Calculated properties

When a molecule of H2 occupying an interstice in an amorphous oxide of In and Zn in the atomic ratio 1:5 (mean over sites beside voids, Fermi level at the conduction band minimum, against H2 gas) is calculated with DD-PBE0 (remark: a learned potential made the glass; not checked against measurements), the formation energy (charge 0, where H2 stays whole) is 0.52 eV.
When Mo vacancy in Mo [Im-3m] (in a larger cell of 250 sites) is calculated with DFT (PBEsol) (remark: the same calculation in r2SCAN missed its lab check on diffusion in compounds, but not in pure metals), the formation energy is 2.98 eV.
We ran rev-vdW-DF2 on Ru(10-15) with adsorbed CH3C(C)C(CH2)CH3 (remark: this method missed its lab check) and found that its formation energy (against CH4(g) and H2(g)) is 3.31 eV.
We ran HISS on interstitial O in amorphous In-Zn oxide (In:Zn = 1:3) (at a site where it rests at charge 0 as a peroxide ion, with O bonded to Zn at 1.94 Å, In at 2.17 Å, and O bonded to Zn at 1.98 Å, In at 2.24 Å, In at 2.63 Å, Fermi level at the conduction band minimum, against ½O2) (remark: a learned potential made the glass; not checked against measurements, and a related check on crystals missed; one site in one model; includes a lasting rearrangement of the glass) and found that its formation energy (charge -2) is -1.40 eV.
When an O vacancy near the interface of monoclinic HfO2(001) on amorphous SiO2 (6.2 Å into the amorphous SiO2 from interface 1, at a site bonded to 2 Si, Fermi level at the VBM of monoclinic HfO2, against O2 molecules) is calculated with HISS (remark: one site in one model; not checked against measurements), the formation energy (charge +1) is 3.56 eV and the formation energy (charge 0) is 5.26 eV.
When AlCl3I adsorbed on Al-terminated θ-CuAl2(001) is calculated with rev-vdW-DF2 (remark: this method missed its lab check; some starts fell apart, so it may be short-lived), the formation energy (against Al(s), HCl(g), HI(g) and H2(g)) is -6.38 eV.
We ran r²SCAN+rVV10//rev-vdW-DF2 on Rh(111) with adsorbed PH2 (remark: the same calculation in rev-vdW-DF2 missed its lab check; some starts fell apart, so it may be short-lived; the slab's lower magnetic state isn't used) and found that its formation energy (against PH3(g) and H2(g)) is -2.28 eV.
We ran RPBE//rev-vdW-DF2 on CH2C(C)CH2 adsorbed on the Mo/N-terminated (001) surface of β-Mo2N (remark: the same calculation in rev-vdW-DF2 missed its lab check) and found that its formation energy (against CH4(g) and H2(g)) is 4.12 eV.
We ran DD-PBE0 on nitrogen substituting for oxygen in amorphous indium gallium zinc oxide (In:Ga:Zn = 1:4:1) (at an O site originally bonded to Ga at 1.81 Å, Ga at 1.87 Å, Zn at 1.94 Å, Fermi level at the conduction band minimum, against ½N2 and ½O2) (remark: a learned potential made the glass; not checked against measurements, and a related check on crystals missed; a single hole may be bound too weakly; one site in one model) and found that its formation energy (charge 0) is 4.72 eV.
We ran RPBE//rev-vdW-DF2 on Ta(HBr)N/ε-TaN(10-11) (N-terminated surface) (remark: the same calculation in rev-vdW-DF2 missed its lab check) and found that its formation energy (against Ta(s), HBr(g), NH3(g) and H2(g)) is -0.21 eV.
We ran RPBE//rev-vdW-DF2 on Ti(CH3CH(CH3)O) adsorbed on Si-terminated C49-TiSi2(021) (axes a < c < b) (remark: the same calculation in rev-vdW-DF2 missed its lab check) and found that its formation energy (against Ti(s), CH4(g), H2O(g) and H2(g)) is 0.46 eV.
We ran optB88-vdW//rev-vdW-DF2 on Nb(CH3)2Cl2(ads) on NbSi2(10-12) with Si termination (remark: the same calculation in rev-vdW-DF2 missed its lab check; the surface itself rearranges; some starts fell apart, so it may be short-lived) and found that its formation energy (against Nb(s), CH4(g), HCl(g) and H2(g)) is -2.02 eV.
When F_i in a melt-quenched a-InGaZnO4 model, dT/dt = -270 K/ps during the quench (at a site where it rests at charge -1 as a fluoride ion, with F bonded to Zn at 2.09 Å, In at 2.17 Å, In at 2.23 Å, Fermi level at the conduction band minimum, against ½F2) is calculated with DD-PBE0 (remark: a learned potential made the glass; not checked against measurements; one site in one model; includes a lasting rearrangement of the glass), the formation energy (charge -1) is -4.10 eV.
We ran DFT (r2SCAN) on fluorine substituting for oxygen in amorphous indium gallium zinc oxide (In:Ga:Zn = 1:3:2) (at an O site originally bonded to Ga at 1.84 Å, Ga at 1.85 Å, Zn at 1.99 Å, Fermi level at the conduction band minimum, against ½F2 and ½O2) (remark: a learned potential made the glass; not checked against measurements; one site in one model; the ion has left its site, so it's more like an interstitial near a neutral vacancy) and found that its formation energy (charge -1) is 0.53 eV.
When (O2)_i in amorphous In–Ga–Zn–O (In:Ga:Zn = 1:2:1) (at a site beside a void where it rests at charge 0 as a triplet O2 molecule, with O bonded to In at 2.59 Å, and O bonded to In at 2.45 Å, Fermi level at the conduction band minimum, against O2 gas) is calculated with DD-PBE0 (remark: a learned potential made the glass; not checked against measurements, and a related check on crystals missed; without dispersion; one site in one model; includes a lasting rearrangement of the glass), the formation energy (charge -1) is -1.15 eV.
When atomic C adsorbed on Si-terminated CoSi2(111) precovered with 16.1 Si per nm² (1.12 nm² cell) is calculated with RPBE//rev-vdW-DF2 (remark: the same calculation in rev-vdW-DF2 missed its lab check on clean surfaces; the surface itself rearranges), the formation energy (against CH4(g) and H2(g)) is 3.22 eV and the change in adsorption energy from the clean surface (positive if weaker) is 0.02 eV.
When chain-C6 adsorbed on Si-terminated tetragonal MoSi2(112) (chain-C6: a chain of bare carbon atoms) is calculated with RPBE//rev-vdW-DF2 (remark: the same calculation in rev-vdW-DF2 missed its lab check), the formation energy (against CH4(g) and H2(g)) is 11.87 eV.
We ran hybrid DFT (HSE06) on Cl on O's site in amorphous In-Ga-Zn oxide (In:Ga:Zn = 10:1:1) (at an O site originally bonded to In at 2.08 Å, Zn at 2.09 Å, In at 2.11 Å, In at 2.52 Å, Fermi level at the conduction band minimum, against ½Cl2 and ½O2) (remark: a learned potential made the glass; not checked against measurements; one site in one model; may include the glass's own relaxation; includes a lasting rearrangement of the glass) and found that its formation energy (charge -1) is 3.84 eV.
We ran r²SCAN+rVV10//rev-vdW-DF2 on Ir(cyclo[CCHCHCHCH])(CO)2* on the Ir(211) surface (remark: the same calculation in rev-vdW-DF2 missed its lab check) and found that its formation energy (against Ir(s), CH4(g), H2O(g) and H2(g)) is 6.13 eV.
We ran rev-vdW-DF2 on HfNF adsorbed on Hf/N-terminated HfN(100) (remark: this method missed its lab check) and found that its formation energy (against Hf(s), HF(g), NH3(g) and H2(g)) is -2.41 eV.
We ran optB88-vdW//rev-vdW-DF2 on TaF(ads) on TaSi2(10-12) with Si termination (remark: the same calculation in rev-vdW-DF2 missed its lab check) and found that its formation energy (against Ta(s), HF(g) and H2(g)) is -1.65 eV.
We ran rev-vdW-DF2 on CNH on Al/Ni-terminated NiAl(110) with 6.4 preadsorbed CN per nm² (0.94 nm² cell) (remark: this method missed its lab check on clean surfaces; the layer rearranges into a higher form than its reference, and a lower one may exist) and found that its formation energy (against CH4(g), NH3(g) and H2(g)) is 2.69 eV and its change in adsorption energy from the clean surface (positive if weaker) is 0.66 eV.
We ran rev-vdW-DF2 on SiIOC(CH3)(CHC(CH3)(O)) adsorption on Ni/Si-terminated NiSi(111) (remark: this method missed its lab check) and found that its formation energy (against CH4(g), H2O(g), SiH4(g), HI(g) and H2(g)) is 1.70 eV.
When Cu(111) with adsorbed AlH3I is calculated with rev-vdW-DF2 (remark: this method missed its lab check; a bond is so stretched that an adsorbate may be little more than its pieces; some starts fell apart, so it may be short-lived), the formation energy (against Al(s), HI(g) and H2(g)) is -2.00 eV.